First-principles data

formula, space group, system, theory, remark, result
trigonal TaNb2W3C3, P3m1, -, PET-OMat-S (machine-learned potential), -, bulk modulus K 258 GPa
tetragonal Co4NiPtGa6, I4/mmm, 10 GPa, r2SCAN, -, min. optical phonon freq. at Γ (imag. as negative) 79.39 cm-1
orthorhombic ordered Mg0.8Zn0.2O, Immm, under biaxial strain of -1% in the (010) plane, LDA, -, cell volume per atom 9.1 Å3/atom
rhombohedral RbCrSe2, R3m, -, PBEsol, -, formation enthalpy -0.65 eV/atom
tetragonal CaMgSe2, P4/mmm, under biaxial strain of -1% in the (100) plane, PBEsol, -, theoretical band gap 1.29 eV
orthorhombic Sn2Si2CGe3, Amm2, "ε_[001] = -3%, uniaxial", v2-sregTM, -, theoretical band gap 0.00 eV
tetragonal Cs5AuI4, I4/mmm, -, AM05, doubtful: it includes the strain energy of another functional's geometry, formation enthalpy -1.32 eV/atom
HfZrN2, R-3m, -, HSE06, -, electronic density of states near the Fermi level (within about 0.2 eV) 0.282 states/eV per atom; average band velocity magnitude at EF 9.122 10⁵ m/s
triclinic LiAgPbSnS2Se2, P1, -, WC, doubtful: it includes the strain energy of another functional's geometry, formation enthalpy -0.51 eV/atom
tetragonal BaMnFeP2, I-4m2, -, r2SCAN, "doubtful: the cells may be in different spin or electronic states, so their differences needn't come from the stated change", electronic density of states near the Fermi level (within about 0.4 eV) 0.402 states/eV per atom; frequency of the highest optical mode at Γ in the computed cell 331.8 cm-1
rhombohedral YLiAu4, R3m, -, PBEsol, -, bulk modulus K 117 GPa
SrRu2SiP, I4mm, -, PET-OMat-S (machine-learned potential), -, formation enthalpy -0.79 eV/atom
hexagonal Ti2AgPdGa2, P-6m2, 12 GPa, LDA, -, cell volume per atom 13.9 Å3/atom
GeSiC2, P-6m2, +0.5% uniaxial strain along [1-100], r²SCAN+D3(BJ), -, min. optical phonon freq. at Γ (imag. as negative) 36.61 cm-1; average lattice thermal conductivity at 300 K 58.15 W/(m·K); lattice thermal conductivity perpendicular to the c axis at 300 K 86.21 W/(m·K); phonon thermal conductivity along the c-axis at 300 K 2.034 W/(m·K); mean κ_lat of the monoisotopic crystal at T = 300 K 61.30 W/(m·K)
tetragonal Hf2Ir2BiSb, P-4m2, -, HSE06, -, cell volume per atom 21.2 Å3/atom
monoclinic HfSnTe4, C2/m, -, rVV10, doubtful, electronic density of states near the Fermi level (within about 0.2 eV) 0.561 states/eV per atom